{"formula": "Ag2ZnSiS4", "sg": "Pc", "xc": "DD-RSH-CAM with spin-orbit coupling", "theoretical DD-RSH-CAM minimum direct gap minus fundamental gap [eV]": 0.13}
{"formula": "cubic copper indium aluminum sulfide CuInAl4S8", "sg": "F-43m", "xc": "DD-RSH-CAM with spin-orbit coupling", "theoretical DD-RSH-CAM minimum direct gap minus fundamental gap [eV]": 0.00}
{"formula": "monoclinic Al3AsSe3", "sg": "Cm", "xc": "DD-RSH-CAM with spin-orbit coupling", "theoretical DD-RSH-CAM minimum direct gap minus fundamental gap [eV]": 0.00}
{"formula": "Mg2CdTeS2", "sg": "Cmc21", "xc": "DD-RSH-CAM with spin-orbit coupling", "theoretical DD-RSH-CAM minimum direct gap minus fundamental gap [eV]": 0.00}
{"formula": "tetragonal calcium lanthanum telluride CaLa2Te4", "sg": "I-42d", "xc": "DD-RSH-CAM with spin-orbit coupling", "theoretical DD-RSH-CAM minimum direct gap minus fundamental gap [eV]": 0.01}
{"formula": "trigonal strontium magnesium antimonide SrMg2Sb2", "sg": "P-3m1", "xc": "DD-RSH-CAM with spin-orbit coupling", "theoretical DD-RSH-CAM minimum direct gap minus fundamental gap [eV]": 0.73}
{"formula": "Ca2In2O5", "sg": "Pnma", "xc": "DD-RSH-CAM with spin-orbit coupling", "theoretical DD-RSH-CAM minimum direct gap minus fundamental gap [eV]": 0.00}
{"formula": "cubic TiSrO3", "xc": "DD-RSH-CAM with spin-orbit coupling", "theoretical DD-RSH-CAM minimum direct gap minus fundamental gap [eV]": 0.42}
{"formula": "tetragonal ordered Mg0.5Cd0.5Te", "sg": "P-4m2", "xc": "DD-RSH-CAM with spin-orbit coupling", "theoretical DD-RSH-CAM minimum direct gap minus fundamental gap [eV]": 0.00}
{"formula": "rhombohedral Ga4ZnAs4S", "sg": "R3m", "xc": "DD-RSH-CAM with spin-orbit coupling", "theoretical DD-RSH-CAM minimum direct gap minus fundamental gap [eV]": 0.00}
{"formula": "orthorhombic SnZnAsP", "sg": "I212121", "xc": "DD-RSH-CAM with spin-orbit coupling", "theoretical DD-RSH-CAM minimum direct gap minus fundamental gap [eV]": 0.00}
{"formula": "monoclinic ordered BeSiAs1.5P0.5", "sg": "C2", "xc": "DD-RSH-CAM with spin-orbit coupling", "theoretical DD-RSH-CAM minimum direct gap minus fundamental gap [eV]": 0.06}